Relaxed structures from a DFT study of these cases:
- an N vacancy with added H near the interface of SiO2 on the polar faces of GaN
- an N vacancy near the interface of SiO2 on the polar faces of GaN

They can include metastable forms and reference structures, such as a clean host or a free molecule. Learned potentials proposed many of the starting structures, and made any amorphous part.

A periodic cell (Ga79H7N74O73Si33, charge +4), relaxed in r2SCAN:
266
Lattice="11.4786 0 0 -0.4415 11.4701 0 0.483 -0.349 25.1699" pbc="T T T"
N 8.444 7.221 0.484
N 2.35 8.779 0.564
N 4.587 11.123 0.646
N 9.396 4.192 0.695
N 3.222 5.728 0.742
N 5.396 8.018 0.696
N 1.916 0.405 0.778
N 1.023 3.451 0.834
N 6.254 4.899 0.759
N 0.127 6.475 0.754
N 10.731 9.556 0.797
N 7.715 10.353 0.849
N 10.335 1.177 0.86
N 7.21 1.935 0.891
N 4.117 2.713 0.995
Ga 10.256 7.735 1.24
Ga 8.026 5.441 1.252
Ga 1.884 7.059 1.331
Ga 7.19 8.549 1.321
Ga 4.061 9.352 1.273
Ga 1.072 10.034 1.291
Ga 6.758 0.127 1.382
Ga 3.712 0.874 1.375
Ga 0.6 1.661 1.434
Ga 9.001 2.428 1.397
Ga 2.769 3.985 1.448
Ga 11.135 4.726 1.362
Ga 4.997 6.206 1.385
Ga 5.89 3.191 1.514
Ga 9.471 10.88 1.453
N 11.149 4.719 3.335
N 8.063 5.501 3.268
N 4.979 6.259 3.335
N 1.89 7.031 3.314
N 10.25 7.775 3.256
N 7.186 8.534 3.29
N 4.098 9.321 3.275
N 1.022 10.065 3.285
N 6.75 0.131 3.353
N 3.673 0.891 3.353
N 0.593 1.674 3.384
N 8.958 2.44 3.372
N 5.872 3.197 3.443
N 2.766 3.98 3.392
N 9.423 10.845 3.399
Ga 1.906 0.37 3.945
Ga 9.378 4.236 3.944
Ga 0.113 6.515 3.91
Ga 8.508 7.265 3.926
Ga 5.41 8.05 3.928
Ga 2.344 8.811 3.936
Ga 10.745 9.543 3.926
Ga 7.637 10.325 3.935
Ga 10.296 1.174 3.979
Ga 7.198 1.909 3.989
Ga 4.087 2.681 3.991
Ga 0.998 3.464 3.985
Ga 6.313 5 3.966
Ga 3.212 5.769 3.97
Ga 4.546 11.085 3.962
N 1.891 0.384 5.916
N 7.173 1.925 5.95
N 0.987 3.466 5.949
N 9.371 4.246 5.934
N 6.296 5.008 5.942
N 3.218 5.772 5.938
N 0.114 6.516 5.926
N 8.505 7.283 5.94
N 5.412 8.048 5.921
N 2.338 8.814 5.924
N 10.742 9.559 5.918
N 7.628 10.334 5.914
N 4.536 11.091 5.944
N 10.281 1.176 5.954
N 4.079 2.699 5.963
Ga 6.746 0.137 6.538
Ga 3.646 0.9 6.536
Ga 0.589 1.665 6.532
Ga 8.934 2.452 6.517
Ga 5.856 3.219 6.539
Ga 2.752 3.994 6.539
Ga 11.14 4.73 6.538
Ga 1.889 7.036 6.533
Ga 10.279 7.796 6.521
Ga 7.168 8.569 6.52
Ga 1.023 10.086 6.545
Ga 9.403 10.838 6.495
Ga 8.045 5.499 6.551
Ga 4.975 6.272 6.572
Ga 4.095 9.313 6.563
N 6.75 0.143 8.518
N 3.639 0.915 8.51
N 0.6 1.655 8.514
N 8.903 2.469 8.485
N 5.848 3.242 8.521
N 2.723 4.018 8.5
N 1.879 7.036 8.515
N 7.168 8.582 8.526
N 1.03 10.099 8.547
N 9.413 10.847 8.471
N 11.123 4.713 8.563
N 8.023 5.509 8.59
N 4.974 6.273 8.576
N 10.265 7.812 8.584
N 4.094 9.311 8.569
Ga 10.262 1.198 8.991
Ga 4.053 2.734 9.047
Ga 8.467 7.305 9.005
Ga 7.144 1.939 9.115
Ga 1.008 3.428 9.124
Ga 9.337 4.213 9.124
Ga 0.138 6.504 9.073
Ga 10.751 9.632 9.112
Ga 7.66 10.367 9.119
Ga 4.532 11.133 9.099
Ga 1.914 0.398 9.2
Ga 6.251 4.99 9.228
Ga 3.195 5.769 9.193
Ga 5.431 8.043 9.178
Ga 2.313 8.796 9.171
N 10.227 1.244 10.886
N 4.001 2.784 10.943
N 7.105 1.944 11.092
N 3.179 5.778 11.136
N 0.069 6.488 11.094
O 8.471 7.325 11.113
N 7.745 10.386 11.081
N 4.515 11.152 11.086
N 0.941 3.391 11.178
N 9.31 4.232 11.207
N 5.469 8.07 11.218
N 2.331 8.774 11.16
N 10.792 9.601 11.183
N 1.929 0.401 11.297
N 6.257 4.995 11.351
Ga 10.301 7.828 11.379
Ga 11.117 4.69 11.451
Ga 4.094 9.361 11.486
Ga 9.507 10.968 11.64
Ga 6.753 0.157 11.709
Ga 3.739 1.051 11.714
Ga 0.449 1.559 11.674
Ga 8.88 2.375 11.69
Ga 5.716 3.109 11.725
Ga 2.737 3.989 11.802
Ga 8.034 5.503 11.798
Ga 4.88 6.298 11.936
Ga 1.875 6.996 11.903
Ga 7.126 8.769 11.887
Ga 1.104 10.063 11.977
O 10.904 0.28 13.168
O 4.878 1.885 13.153
H 2.737 3.868 13.321
O 6.199 10.806 13.313
O 8.783 1.842 13.428
H 1.563 6.836 13.391
O 8.74 6.257 13.533
O 4.813 6.5 13.737
H 8.31 7.169 13.719
O 7.64 8.693 13.675
O 1.414 9.76 13.741
Si 9.77 0.853 14.236
Si 7.154 10.121 14.419
O 10.098 4.246 14.742
Si 4.95 2.247 14.756
O 6.085 3.438 14.782
O 8.491 11.014 14.754
O 3.651 10.464 14.937
Si 9.235 5.571 15.02
O 2.978 7.952 14.993
Si 2.383 9.451 14.984
Si 3.932 6.646 15.083
O 2.943 5.356 15.249
O 3.516 2.749 15.317
O 10.533 1.683 15.388
O 0.956 3.508 15.535
O 5.538 1.026 15.612
O 7.828 5.268 15.732
O 10.186 6.695 15.704
O 6.185 10.023 15.714
Si 10.87 3.207 15.805
Si 2.509 3.92 15.852
Si 4.835 10.929 15.957
Si 6.847 3.996 16.103
O 4.901 6.807 16.395
O 1.613 9.677 16.401
O 8.982 8.73 16.734
O 7.797 2.882 16.771
O 10.655 10.59 16.851
O 5.723 4.465 17.148
Si 10 7.528 17.092
O 10.27 3.442 17.308
O 2.562 4.034 17.438
Si 0.499 9.911 17.495
Si 9.235 10.135 17.526
O 4.338 10.809 17.473
Si 5.336 5.948 17.707
O 8.015 11.143 17.709
O 11.491 8.114 17.842
Si 8.808 3.146 18.032
O 9.389 6.529 18.138
O 6.677 6.494 18.468
O 4.072 5.813 18.707
Si 2.731 4.89 18.784
O 0.925 10.764 18.767
O 8.292 4.405 18.909
O 1.421 5.889 18.945
Si 4.86 -0.098 18.998
O 8.71 1.871 19
Si 8.127 6.008 19.026
O 9.693 9.644 19
Si 7.977 0.427 19.112
O 6.388 0.408 19.217
O 3.947 1.237 19.174
Si 0.785 7.305 19.361
O 1.933 8.353 19.7
O 2.864 3.751 19.898
O 3.946 10.105 19.908
Si 1.215 -0.055 20.294
Si 3.167 2.196 20.255
O 1.705 1.472 20.381
O 11.07 7.152 20.434
O 8.123 11.13 20.41
O 8.438 6.63 20.478
Si 9.487 10.284 20.488
Si 2.773 9.351 20.748
O 11.159 -0.184 20.77
O 1.706 10.482 21.202
Si 9.655 7.383 21.254
O 9.427 8.974 21.402
O 4.092 2.318 21.562
O 3.186 8.493 22.03
O 5.307 0.11 22.363
Si 4.839 1.582 22.785
O 9.606 6.808 22.778
O 5.496 8.995 23.435
O 4.978 4.699 23.489
O 11.05 4.687 23.526
O 1.148 0.707 23.553
O 9.914 2.257 23.592
O 6.042 2.352 23.558
O 8.391 4.453 23.645
O 2.315 4.993 23.586
O 6.89 6.586 23.635
O 1.26 7.662 23.564
Si 2.664 8.46 23.635
O 7.71 -0.248 23.832
O 8.175 8.639 23.802
O 2.515 10.106 23.794
O 9.829 10.62 23.775
Ga 5.509 10.748 23.819
O 3.649 1.253 23.903
O 4.079 7.048 23.861
Si 8.467 7.056 23.918
Ga 10.898 0.828 24.046
Si 9.83 3.793 24.034
Ga 6.615 4.083 23.967
Ga 0.79 5.933 23.964
Si 3.734 5.407 24.128
Si 5.674 7.599 24.109
Si 2.494 0.141 24.171
Si 8.375 10.166 24.242
H 11.162 9.294 24.946
H 7.646 1.553 25.035
H 1.552 3.113 24.979
H 4.646 2.369 25.147

A periodic cell (Ga79H7N74O73Si33, charge +4), relaxed in r2SCAN:
266
Lattice="11.4786 0 0 -0.4415 11.4701 0 0.483 -0.349 25.1699" pbc="T T T"
N 8.423 7.198 0.458
N 2.324 8.755 0.56
N 4.559 11.098 0.645
N 9.367 4.17 0.688
N 3.196 5.703 0.737
N 0.101 6.452 0.747
N 5.368 7.987 0.686
N 1.888 0.383 0.786
N 0.996 3.429 0.83
N 6.227 4.876 0.759
N 10.705 9.534 0.797
N 7.688 10.326 0.841
N 10.304 1.157 0.864
N 7.178 1.911 0.892
N 4.087 2.691 1.005
Ga 7.999 5.421 1.239
Ga 10.227 7.71 1.226
Ga 1.859 7.033 1.323
Ga 7.162 8.519 1.3
Ga 4.037 9.324 1.267
Ga 1.046 10.01 1.288
Ga 6.73 0.102 1.377
Ga 3.686 0.851 1.376
Ga 0.57 1.64 1.431
Ga 8.967 2.409 1.392
Ga 11.106 4.702 1.353
Ga 4.967 6.18 1.385
Ga 9.44 10.857 1.449
Ga 5.861 3.168 1.516
Ga 2.738 3.963 1.452
N 6.709 0.102 3.348
N 11.112 4.684 3.326
N 8.024 5.467 3.257
N 4.94 6.227 3.336
N 1.858 6.997 3.307
N 10.213 7.744 3.253
N 7.143 8.501 3.271
N 4.063 9.289 3.272
N 0.986 10.033 3.294
N 3.639 0.862 3.354
N 0.558 1.647 3.38
N 8.917 2.414 3.367
N 5.833 3.167 3.446
N 2.728 3.95 3.396
N 9.384 10.813 3.403
Ga 1.871 0.347 3.937
Ga 9.339 4.209 3.944
Ga 0.081 6.477 3.893
Ga 8.46 7.231 3.906
Ga 5.372 8.016 3.928
Ga 2.312 8.772 3.929
Ga 10.707 9.51 3.917
Ga 7.586 10.287 3.917
Ga 10.259 1.154 3.961
Ga 7.158 1.878 3.989
Ga 4.05 2.652 3.997
Ga 0.96 3.435 3.989
Ga 6.276 4.97 3.968
Ga 3.175 5.737 3.978
Ga 4.505 11.053 3.964
N 1.849 0.358 5.912
N 10.237 1.151 5.935
N 9.327 4.215 5.934
N 6.248 4.972 5.944
N 3.169 5.735 5.948
N 0.079 6.467 5.902
N 8.442 7.24 5.908
N 5.365 8.008 5.925
N 2.3 8.765 5.923
N 7.558 10.291 5.895
N 4.482 11.052 5.948
N 7.125 1.887 5.95
N 4.033 2.662 5.969
N 0.944 3.427 5.952
N 10.691 9.52 5.952
Ga 9.317 10.83 6.425
Ga 6.688 0.102 6.542
Ga 0.54 1.631 6.539
Ga 8.887 2.42 6.516
Ga 5.809 3.184 6.547
Ga 10.216 7.707 6.461
Ga 7.12 8.523 6.527
Ga 1.012 10.058 6.498
Ga 3.601 0.868 6.551
Ga 2.706 3.955 6.554
Ga 11.099 4.692 6.551
Ga 7.994 5.464 6.561
Ga 4.927 6.23 6.585
Ga 1.836 6.99 6.553
Ga 4.052 9.272 6.575
N 9.318 10.815 8.427
N 6.686 0.101 8.521
N 3.576 0.868 8.526
N 0.539 1.607 8.517
N 8.862 2.413 8.476
N 5.797 3.202 8.526
N 2.67 3.972 8.514
N 1.806 6.991 8.535
N 10.196 7.738 8.519
N 7.115 8.532 8.525
N 11.079 4.684 8.561
N 7.976 5.477 8.583
N 4.917 6.225 8.59
N 4.028 9.265 8.587
N 0.972 10.058 8.55
Ga 10.661 9.548 8.655
Ga 10.21 1.14 9.006
Ga 7.098 1.901 9.116
Ga 4.003 2.691 9.067
Ga 0.947 3.384 9.141
Ga 9.291 4.168 9.109
Ga 0.057 6.481 9.14
Ga 8.42 7.267 9.071
Ga 7.585 10.314 9.127
Ga 4.471 11.089 9.118
Ga 1.847 0.361 9.236
Ga 6.214 4.947 9.244
Ga 3.134 5.725 9.214
Ga 5.378 7.996 9.189
Ga 2.243 8.744 9.191
N 10.179 1.095 10.896
N 3.954 2.737 10.962
N 7.068 1.9 11.081
N 9.268 4.147 11.127
N -0.026 6.451 11.115
O 8.384 7.285 11.089
N 7.683 10.318 11.076
N 4.463 11.092 11.119
N 0.881 3.322 11.184
N 3.118 5.737 11.165
N 5.408 8.022 11.226
N 2.238 8.735 11.182
N 1.869 0.332 11.295
N 6.234 4.946 11.364
Ga 11.059 4.63 11.457
Ga 4.023 9.295 11.486
Ga 6.708 0.116 11.692
Ga 3.692 1.006 11.744
Ga 0.389 1.501 11.745
Ga 8.847 2.316 11.668
Ga 9.415 10.885 11.747
Ga 5.684 3.063 11.752
Ga 2.675 3.935 11.821
Ga 8.036 5.437 11.806
Ga 4.845 6.241 11.945
Ga 1.78 6.941 11.908
Ga 7.098 8.678 11.899
Ga 10.129 7.511 11.98
Ga 1.101 10.028 12.094
N 10.618 9.375 12.192
O 11.033 0.488 13.212
O 4.846 1.881 13.168
O 9.28 6.208 13.198
H 10.581 9.517 13.213
H 2.643 3.833 13.342
H 1.446 6.875 13.407
O 6.285 11.196 13.426
O 8.909 2.032 13.456
O 7.582 8.895 13.641
O 4.854 6.435 13.743
O 1.515 9.953 13.841
Si 9.863 1.017 14.266
Si 7.21 10.311 14.393
O 6.194 3.469 14.632
Si 5.026 2.313 14.748
O 8.635 11.11 14.676
O 10.298 4.338 14.787
Si 9.441 5.7 14.784
O 3.061 8.04 14.832
Si 2.512 9.543 15.024
O 3.781 10.542 14.98
Si 3.965 6.714 15.059
O 3.629 2.883 15.315
O 7.935 5.398 15.302
O 2.937 5.466 15.291
O 10.568 1.778 15.492
O 1.068 3.513 15.625
O 10.299 6.845 15.576
O 5.592 1.155 15.696
O 6.317 10.194 15.744
Si 10.97 3.298 15.88
Si 2.597 3.998 15.886
Si 6.997 4.165 15.868
Si 4.945 11.043 16.002
O 4.891 6.985 16.379
O 1.773 9.674 16.467
O 7.948 3.114 16.635
O 9.061 8.786 16.746
O 10.782 10.598 16.823
O 5.878 4.673 16.905
Si 10.093 7.575 17.014
O 10.372 3.554 17.38
O 2.707 4.085 17.469
Si 0.613 9.935 17.51
Si 9.354 10.186 17.521
O 4.42 10.864 17.502
Si 5.441 6.075 17.61
O 8.15 11.213 17.697
O 0.099 8.145 17.828
Si 8.859 3.276 17.986
O 9.491 6.52 18.016
O 6.784 6.634 18.351
O 4.242 5.846 18.677
Si 2.881 4.958 18.798
O 1.007 10.832 18.765
O 8.698 1.979 18.916
O 8.305 4.5 18.892
Si 8.207 6.108 18.938
Si 4.954 -0.066 19.031
O 1.571 5.961 18.964
O 9.817 9.715 19.002
Si 8.072 0.498 19.082
O 6.489 0.415 19.23
O 4.053 1.276 19.226
Si 0.862 7.352 19.352
O 1.969 8.443 19.698
O 3.009 3.827 19.924
O 4.039 10.124 19.926
Si 1.307 0.026 20.283
O 1.771 1.563 20.345
Si 3.251 2.258 20.266
O 8.693 -0.234 20.389
O 8.505 6.77 20.372
O 11.136 7.182 20.415
Si 9.593 10.356 20.485
O 11.264 -0.122 20.792
Si 2.835 9.409 20.754
Si 9.714 7.448 21.219
O 1.821 10.591 21.199
O 9.524 9.042 21.401
O 4.118 2.35 21.613
O 3.185 8.515 22.034
O 5.298 0.101 22.372
O 9.591 6.815 22.722
Si 4.838 1.569 22.815
O 5.48 8.976 23.438
O 4.961 4.676 23.489
O 11.021 4.678 23.521
O 1.245 7.636 23.543
O 1.128 0.728 23.573
O 9.881 2.245 23.587
O 6.039 2.326 23.605
O 8.371 4.457 23.641
O 2.294 4.964 23.582
O 6.872 6.573 23.612
Si 2.639 8.449 23.626
O 7.695 -0.266 23.83
O 4.056 7.024 23.849
O 8.169 8.624 23.776
O 2.454 10.087 23.804
O 9.818 10.608 23.786
Ga 5.495 10.726 23.822
O 3.638 1.225 23.918
Si 8.456 7.037 23.876
Ga 10.872 0.822 24.047
Si 9.805 3.781 24.027
Ga 6.598 4.068 23.971
Ga 0.773 5.912 23.954
Si 3.713 5.382 24.122
Si 5.65 7.572 24.098
Si 2.467 0.13 24.177
Si 8.36 10.146 24.233
H 11.136 9.278 24.946
H 7.607 1.534 25.036
H 1.529 3.088 24.975
H 4.617 2.35 25.158

A periodic cell (Ga79H6N74O73Si33, charge +3), relaxed in HSE06:
265
Lattice="11.4786 0 0 -0.4415 11.4701 0 0.483 -0.349 25.1699" pbc="T T T"
H 4.138 2.692 0.006
N 8.431 7.21 0.476
N 2.333 8.767 0.571
N 9.378 4.179 0.713
N 5.378 7.996 0.713
N 4.57 11.107 0.674
N 1.897 0.392 0.81
N 6.236 4.88 0.779
N 3.206 5.713 0.757
N 0.113 6.46 0.77
N 10.714 9.542 0.816
N 10.314 1.166 0.888
N 7.191 1.916 0.92
N 1.004 3.434 0.862
N 7.696 10.334 0.865
N 4.096 2.695 1.022
Ga 8.008 5.431 1.262
Ga 1.869 7.045 1.349
Ga 10.239 7.719 1.257
Ga 7.175 8.528 1.332
Ga 4.045 9.333 1.294
Ga 1.053 10.019 1.314
Ga 6.741 0.107 1.412
Ga 3.693 0.857 1.409
Ga 8.98 2.416 1.426
Ga 11.118 4.712 1.386
Ga 4.978 6.187 1.406
Ga 0.578 1.645 1.468
Ga 5.869 3.173 1.537
Ga 2.749 3.97 1.473
Ga 9.451 10.864 1.473
N 11.126 4.695 3.35
N 8.039 5.478 3.275
N 1.869 7.009 3.327
N 10.226 7.75 3.263
N 7.161 8.509 3.297
N 4.071 9.295 3.292
N 0.999 10.039 3.302
N 6.726 0.103 3.376
N 3.648 0.865 3.379
N 0.568 1.647 3.411
N 8.934 2.416 3.394
N 2.741 3.957 3.412
N 4.954 6.235 3.351
N 9.398 10.819 3.411
N 5.846 3.173 3.461
Ga 0.089 6.492 3.929
Ga 8.483 7.241 3.943
Ga 5.386 8.025 3.948
Ga 10.719 9.516 3.945
Ga 1.88 0.341 3.976
Ga 10.27 1.143 4.005
Ga 7.172 1.884 4.011
Ga 4.062 2.657 4.017
Ga 0.972 3.44 4.01
Ga 9.353 4.215 3.966
Ga 6.29 4.977 3.985
Ga 3.187 5.746 3.994
Ga 2.317 8.786 3.966
Ga 7.615 10.296 3.959
Ga 4.52 11.057 3.987
N 1.859 0.343 5.942
N 9.343 4.215 5.944
N 0.085 6.485 5.927
N 8.474 7.252 5.937
N 5.381 8.017 5.935
N 2.302 8.783 5.95
N 10.711 9.522 5.922
N 7.6 10.3 5.931
N 10.251 1.131 5.972
N 7.14 1.893 5.962
N 4.047 2.666 5.981
N 0.957 3.433 5.963
N 6.267 4.979 5.952
N 3.186 5.741 5.956
N 4.505 11.057 5.961
Ga 8.907 2.416 6.528
Ga 10.247 7.76 6.544
Ga 7.14 8.532 6.541
Ga 9.379 10.789 6.53
Ga 6.716 0.104 6.556
Ga 3.613 0.865 6.561
Ga 0.557 1.631 6.555
Ga 5.826 3.191 6.558
Ga 2.719 3.962 6.563
Ga 11.114 4.703 6.561
Ga 8.016 5.473 6.571
Ga 4.945 6.239 6.594
Ga 1.851 7 6.561
Ga 4.061 9.28 6.587
Ga 0.975 10.048 6.587
N 6.711 0.109 8.526
N 3.598 0.874 8.527
N 0.562 1.615 8.524
N 8.877 2.418 8.479
N 5.814 3.212 8.531
N 2.686 3.978 8.517
N 1.833 6.993 8.534
N 7.134 8.541 8.53
N 9.386 10.775 8.501
N 11.097 4.681 8.563
N 7.994 5.478 8.583
N 4.941 6.233 8.591
N 10.227 7.76 8.552
N 4.054 9.273 8.589
N 0.961 10.049 8.589
Ga 10.227 1.135 9
Ga 8.446 7.273 9.046
Ga 7.115 1.909 9.118
Ga 4.019 2.698 9.062
Ga 0.964 3.387 9.145
Ga 9.309 4.17 9.114
Ga 0.079 6.48 9.124
Ga 7.62 10.326 9.136
Ga 4.495 11.098 9.117
Ga 1.867 0.353 9.224
Ga 3.158 5.732 9.21
Ga 5.402 8.004 9.191
Ga 2.263 8.754 9.183
Ga 10.692 9.525 9.211
Ga 6.235 4.958 9.251
N 10.184 1.155 10.884
N 3.969 2.749 10.954
N 7.075 1.92 11.08
N 9.282 4.167 11.127
N 0.015 6.442 11.104
O 8.387 7.306 11.068
N 7.681 10.352 11.088
N 4.475 11.107 11.109
N 0.893 3.333 11.189
N 3.151 5.74 11.154
N 5.427 8.038 11.225
N 2.278 8.734 11.164
N 1.886 0.351 11.289
N 10.697 9.441 11.309
N 6.263 4.966 11.369
Ga 11.07 4.643 11.459
Ga 4.04 9.31 11.464
Ga 6.719 0.135 11.689
Ga 3.697 1.015 11.725
Ga 0.395 1.498 11.7
Ga 8.858 2.336 11.659
Ga 5.695 3.083 11.736
Ga 9.464 10.891 11.671
Ga 2.689 3.946 11.805
Ga 8.071 5.475 11.808
Ga 10.178 7.631 11.764
Ga 4.868 6.258 11.941
Ga 1.816 6.95 11.887
Ga 7.108 8.71 11.893
Ga 1.035 10.01 11.98
O 10.929 0.329 13.16
O 4.82 1.899 13.156
O 9.297 6.241 13.167
H 2.657 3.855 13.333
O 8.903 1.992 13.436
H 1.497 6.847 13.39
O 6.249 11.22 13.426
O 7.546 8.926 13.645
O 4.828 6.456 13.743
O 1.423 9.851 13.747
Si 9.826 0.95 14.239
Si 7.149 10.326 14.401
O 6.168 3.455 14.626
Si 4.989 2.312 14.732
Si 9.434 5.701 14.732
O 10.273 4.324 14.752
O 3.039 8.048 14.85
O 8.539 11.134 14.778
O 3.655 10.568 14.948
Si 2.414 9.527 14.957
Si 3.944 6.726 15.058
O 3.602 2.896 15.306
O 7.927 5.381 15.251
O 2.922 5.476 15.295
O 10.619 1.749 15.392
O 1.046 3.53 15.599
O 10.288 6.805 15.586
O 5.513 1.14 15.684
O 6.199 10.167 15.712
Si 10.951 3.271 15.822
Si 6.986 4.165 15.835
Si 2.569 4.008 15.87
Si 4.839 11.03 15.967
O 4.867 6.978 16.388
O 1.672 9.662 16.399
O 7.924 3.109 16.606
O 9.041 8.751 16.731
O 10.726 10.597 16.834
O 5.88 4.678 16.883
Si 10.072 7.545 17.007
O 10.348 3.481 17.33
O 2.664 4.082 17.456
Si 0.558 9.911 17.486
Si 9.304 10.152 17.503
O 4.338 10.851 17.48
Si 5.424 6.059 17.604
O 8.092 11.162 17.689
O 0.073 8.129 17.831
Si 8.838 3.242 17.949
O 9.468 6.51 18.025
O 6.763 6.6 18.369
O 4.226 5.809 18.668
O 0.987 10.781 18.747
Si 2.856 4.935 18.79
O 8.644 1.946 18.874
O 8.312 4.468 18.87
Si 8.191 6.073 18.938
Si 4.91 -0.098 19.009
O 1.552 5.944 18.973
O 9.764 9.682 18.984
Si 8.027 0.464 19.059
O 6.448 0.364 19.209
O 4.032 1.253 19.226
Si 0.838 7.331 19.36
O 1.95 8.403 19.733
O 2.983 3.795 19.906
O 4.003 10.1 19.919
Si 1.28 -0.01 20.255
O 1.745 1.528 20.315
Si 3.222 2.228 20.259
O 8.665 -0.245 20.369
O 8.488 6.72 20.379
O 11.108 7.165 20.416
Si 9.555 10.332 20.458
O 11.236 -0.156 20.754
Si 2.811 9.389 20.769
Si 9.684 7.427 21.218
O 1.787 10.569 21.187
O 9.483 9.022 21.379
O 4.076 2.319 21.613
O 3.18 8.53 22.066
O 5.303 0.108 22.404
O 9.568 6.822 22.728
Si 4.823 1.573 22.823
O 4.976 4.711 23.509
O 11.018 4.703 23.547
O 5.485 8.988 23.474
O 1.135 0.74 23.604
O 9.907 2.264 23.609
O 6.016 2.35 23.597
O 2.311 4.975 23.606
O 6.879 6.594 23.639
O 1.259 7.638 23.573
O 8.375 4.453 23.667
Si 2.643 8.461 23.667
O 8.178 8.641 23.799
O 2.443 10.098 23.824
O 9.818 10.623 23.814
O 7.701 -0.255 23.861
O 3.64 1.23 23.939
O 4.063 7.041 23.877
Si 8.458 7.057 23.902
Ga 5.504 10.739 23.854
Ga 6.601 4.075 23.992
Ga 0.79 5.915 23.985
Ga 10.88 0.833 24.079
Si 9.813 3.795 24.056
Si 3.725 5.401 24.147
Si 5.657 7.585 24.129
Si 2.469 0.139 24.208
Si 8.366 10.158 24.265
H 1.534 3.085 25.01
H 11.143 9.285 24.969
H 7.627 1.53 25.067
